DFT results

| formula | space group | system | functional | result |
|---|---|---|---|---|
| RhO2 | P42/mnm | - | LDA | density of states within about 0.2 eV of the Fermi energy 0.565 states/eV per atom |
| LiGaSb | P6$_{3}$mc | at the lattice parameters of LiGaGe | WC | density of states within about 0.2 eV of the Fermi energy 0.448 states/eV per atom |
| Nb$_{2}$BAs | P6$_{3}$/mmc | - | rSCAN | density of states within about 0.2 eV of the Fermi energy 0.277 states/eV per atom |
| fluorite-type lanthanum dihydride | - | +3% equibiaxial strain in (001) | PBE+SOC | density of states within about 0.2 eV of the Fermi energy 0.331 states/eV per atom; average Fermi velocity 4.915 10⁵ m/s |